Computed values

formula; symmetry; functional; result
PdCuBi2O6; P2_1/c, monoclinic; r2SCAN+U; "energy above hull (E_hull) 63 meV/atom; density 8.96 g/cm3; ΔH_f (incl. SOC) -0.908 eV per atom"
MnSm2LiS5; Cmc2_1, orthorhombic; r2SCAN meta-GGA; "electron effective mass along [001] 0.54 m_e; electron effective mass along b 0.65 m_e; m_e* along a 1.1 m_e"
PaTh4O10; I4/m, tetragonal; r2SCAN meta-GGA; "energy above hull (E_hull) 8 meV/atom; E_coh 8.02 eV per atom; density 10.07 g/cm3; ΔH_f (incl. SOC) -4.112 eV per atom"
RuNiKCl6; P312, trigonal; r2SCAN+U+rVV10; "principal component of the electric field gradient at the chlorine site -14.0 ×10²¹ V/m²; EFG asymmetry (Cl) 0.84; modulus of the chlorine nuclear quadrupole coupling e²Qq/h 27.7 MHz; highest nuclear quadrupole resonance frequency of chlorine 15.4 MHz"